Crystal & Symmetry & System & Method & Result \\
\hline
m-zirconium(IV) oxide & - & (Si$_\text{Zr}$ + N$_\text{O}$) complex, charge -1, at a 4-fold site of O, C1 symmetry & PBEsol at r2SCAN's lattice & mean distance from Si to 3 O neighbours (for the defect's Si) 1.686 Å; bond length N-Si (at the defect) 1.766 Å \\
cubic yttrium sesquioxide & Ia$\bar{3}$, cubic & (Si$_\text{Y}$ + Hf$_\text{Y}$) complex, charge 0, C1 symmetry & HSE06 at r2SCAN's lattice & mean distance from Si to 3 O neighbours (for the defect's Si) 1.700 Å \\
monoclinic hafnium(IV) oxide & P2$_1$/c, monoclinic & (Si$_\text{Hf}$ + Si$_\text{Hf}$) complex, charge +1, C1 symmetry & RPBE at r2SCAN's lattice & mean distance from Si to 3 O neighbours (for the defect's Si with the shorter distance to its nearest O, 96-site cell, one k-point) 1.672 Å; mean distance from Si to 4 O neighbours (for the defect's Si with the longer distance to its nearest O, 96-site cell, one k-point) 1.764 Å \\